DFT (r2SCAN) predicts that ScCoGa$_5$ in #123 has a net spin moment of 0.00 Bohr magnetons per atom.

DFT (PBE) gives L12 VIr$_3$ a net spin moment of 0.00 Bohr magnetons per atom.

hybrid DFT (HSE06) predicts that NaMnF3 in Pnma has a formation energy from the elements of -2.90 eV/atom.

r2SCAN+U predicts that Sr$_2$CdUO$_6$ in #14 has a cell volume per atom of 15.0 Å³ per atom.